DFT results

An O atom (bonded to 2 In and 1 Ga; 3.41 Å from the defect) at two interstitial H from a split H2 (charge 0; as one H on metal and a hydroxyl; the metals nearest to either H are In at 1.9 Å, In at 2.4 Å, Ga at 2.4 Å, In at 2.5 Å and In at 2.9 Å) in amorphous ternary oxide containing indium and gallium in a mole ratio of 3 to 1 was studied in HSE06 on r2SCAN geometries (remark: such values missed their lab check; a learned potential made the glass), where its ¹⁷O quadrupole coupling constant (C_Q) equals 5.21 MHz.